First-principles data

1. monoclinic ZrO2 in P21/c, Ru on Zr's site, charge -1, spin 1/2, about C1 symmetry, nucleus: O with 1 Ru at 1.99 Å and 2 Zr at 2.02 to 2.14 Å, 1.99 Å from the atom with the most spin: r2SCAN on HSE06 geometries quadrupole coupling eQVzz/h of ¹⁷O -3.23 MHz, net spin on the atom (in its Voronoi cell) 0.038 electrons
2. baddeleyite-type HfO$_2$, Lu-Lu pair (Lu$_{\mathrm{Hf}}$–Lu$_{\mathrm{Hf}}$), charge -1, spin 1/2, about C1 symmetry, nucleus: O with 2 Hf at 2.00 to 2.09 Å and 1 Lu at 2.16 Å, 2.81 Å from the atom with the most spin: r2SCAN on HSE06 geometries (remark: this charge is never the stable one) quadrupole coupling eQVzz/h of ¹⁷O 1.15 MHz, net spin on the atom (in its Voronoi cell) 0.039 electrons